Computed values

Compound & Symmetry & Case & Theory & Remark & Result \\
\hline
AuAg5 & P4/mmm & (110) surface, 8.1 Å film & DFT-HSE06 & doubtful & near-Fermi-level density of states (DOS, window half-width ≈ 0.2 eV) 0.268 states/eV per atom \\
zinc orthotitanate (Zn₂TiO₄) & Imma & neutral Zn monovacancy (VZn) (4-fold site), 28-atom cell & DFT-r2SCAN & - & net spin magnetic moment per cell 2.001 Bohr magnetons; largest atomic spin magnetic moment 0.199 Bohr magnetons \\
Fe₄Co₅ & I4/mmm & - & PET-OMat-S (machine-learned potential) & - & formation enthalpy -0.02 eV per atom \\
Zr2Br3Cl3 & P-62m & neutral Zr-on-Br antisite, 24-atom cell, from the pure elements & PET-OMat-S+D3(BJ) (machine-learned potential) & - & E_form 5.00 eV \\